Simulation summary

formula  space group  method  remark  Pugh's ratio B/G  v_l [km/s]  transverse sound velocity [km/s]  average sound speed v_avg [km/s]  Debye temperature [K]  minimum phonon thermal conductivity [W m-1 K-1]
monoclinic LiNb10O18  P21/c, #14  DFT (r2SCAN)  metallic, and in good metals electrons carry most of the heat  2.02  7.06  3.86  4.30  555  1.5
triclinic AlP3N3HBr4Cl6  P-1, #2  r²SCAN+rVV10  -  1.81  2.44  1.38  1.53  157  0.34
C9H18ClN  P21  r²SCAN+rVV10  -  2.76  3.99  1.97  2.21  328  1.1
Sr2NiSi2  C2/m  DFT (r2SCAN)  metallic, and in good metals electrons carry most of the heat  2.34  4.23  2.21  2.47  258  0.59
AuGaTe3  P-1  r²SCAN+rVV10  -  2.03  2.33  1.27  1.42  136  0.28
monoclinic strontium stannate  P21/m, #11  DFT (r2SCAN)  -  1.80  4.70  2.66  2.96  344  0.85
cubic rubidium perchlorate  -  DFT (r2SCAN)  -  1.81  3.18  1.79  1.99  225  0.54
orthorhombic Ti3Cu2In2  Cmmm, #65  DFT (r2SCAN)  metallic, and in good metals electrons carry most of the heat  1.94  5.16  2.86  3.18  370  0.92
tetragonal MgCuGa5  P4/mmm, #123  DFT (r2SCAN)  metallic, and in good metals electrons carry most of the heat  7.54  3.66  1.23  1.40  162  0.51
orthorhombic C8H8Cl4N4Zn  Cmcm, #63  r²SCAN+rVV10  -  2.73  3.76  1.87  2.09  274  0.80
Ca3La2  R-3m  DFT (r2SCAN)  metallic, and in good metals electrons carry most of the heat  1.79  3.34  1.89  2.10  180  0.33
YIn(AsO4)2  I-4m2  DFT (r2SCAN)  -  2.38  6.48  3.36  3.76  481  1.4